| crystal | symmetry | case | theory | remark | result |
|---|---|---|---|---|---|
| BaAuO2 | C2/m | (110) surface, 8.8 Å film | r²SCAN+D3(BJ)-ATM | - | electron work function 5.1 eV |
| orthorhombic ordered Mg0.5Cd0.5S | Pna2_1 | (010) face, 8.1 Å film | HSE06 | - | theoretical Eg 3.6 eV |
| tetragonal AuCuK2Cl2Br4 | I4/mmm | - | HSE06 | - | volume 31 A^3/atom |
| tetragonal CoMn2Cr | P4/mmm | neutral Cr-on-Co antisite defect, 32-atom cell | PBEsol | doubtful | N(E) within ~0.4 eV of EF 0.820 states/eV per atom; spin polarisation of the electronic states near the Fermi level 21.45 %; total magnetization of the cell 34.11 Bohr magnetons; maximum local spin moment 2.246 Bohr magnetons |
| Hf6ZrN7 | C2/m | S substituting for N (site 3 of 4), 1 in 21 | OFR2 | - | N(E) within ~0.4 eV of EF 0.316 states/eV per atom |
| SiGeC2 | Pmn21 | - | PBEsol | - | bulk modulus B 189 GPa |
| monoclinic Ti2Hf2Se5Te3 | Pm | sheet, 1 layer | HSE06+D3(BJ) | - | electron work function 4.9 eV |
| orthorhombic Ga2InP2Sb | Imm2 | (010) face, 8.2 Å film | mTASK | - | theoretical smallest direct gap 1.088 eV |
| tetragonal ordered In0.875Al0.125As | I-4m2 | Cd on the In site (site 2 of 2), 1 in 14 | r2SCAN | doubtful | ΔE_sub 1.0 eV |
| Ti2Ge | P4/nmm | neutral Ti vacancy (8-fold site), 24-atom cell | LDA | - | N(E) within ~0.4 eV of EF 0.949 states/eV per atom |
| KAgRuCl6 | P312 | neutral He interstitial, 27-atom cell, from the pure elements | MACE-MPA-0 (machine-learned potential) | - | E_form 0.0 eV |
| rock-salt YS | Fm-3m | (001) surface, 13.6 Å film | HSE06 | doubtful: it includes the strain energy of another functional's geometry | γ_surf 0.6 J m⁻² |
| W2TiMoTe8 | P3m1 | Sb substituting for Te (site 8 of 8), 1 in 24 | rVV10 | - | N(E) within ~0.4 eV of EF 0.415 states/eV per atom |
| orthorhombic Cu4Sr2GeAs3 | C222 | La on the Sr site, 1 in 6 | MACE-MPA-0 (machine-learned potential) | - | ΔE_sub -0.8 eV |
| tetragonal VNa2KO4 | I-42m | (100) face, 11.5 Å film | r²SCAN+rVV10 | - | E_vac − E_VBM 6.6 eV |
| ilmenite TiNiO3 | - | (11-20) face, 10.0 Å film | r2SCAN | not the ground state | γ_surf 1.6 J m⁻² |